[PBEsol] Ti₂Ni₅Pd in C222, orthorhombic (remark: doubtful: it relaxed to a cell whose proportions differ from the given one's by over 8%): longitudinal speed of sound in a polycrystal = 6.167 km/s, transverse speed of sound in a polycrystal = 3.206 km/s, elastic Debye temperature = 467.6 K
[WC] Hf₂MnNi in Immm, orthorhombic: density of states within about 0.4 eV of the Fermi level = 0.802 states/eV per atom